[hybrid DFT (HSE06)] 4H-SiC (P63mc, no. 186), complex formed by N on the C site and a Si vacancy (N_C–V_Si), 4H polytype, charge -2, spin 1/2, on the hexagonal site of C and the quasi-cubic site of Si, about C1 symmetry, nucleus: C with 4 Si at 1.87 to 1.90 Å, 2.91 Å from the atom with the most spin: isotropic HFCC for ¹³C = 17.4 MHz, ¹³C anisotropic hyperfine parameter b (A∥ = a + 2b) = 4.21 MHz, spin density integrated over the atom's Voronoi cell = 0.038 electrons, local s-channel spin population (PAW-sphere projection) = 0.003 electrons, p-orbital spin population in the atom's PAW sphere = 0.021 electrons